Formula & Symmetry & System & Theory & Remark & Atomic volume [Å^3/atom] \\
\hline
Ba2HfRuO6 & P4/mmm & ε_biax = -0.8% in the (001) plane & PBEsol & not the ground state; doubtful & 13.4 \\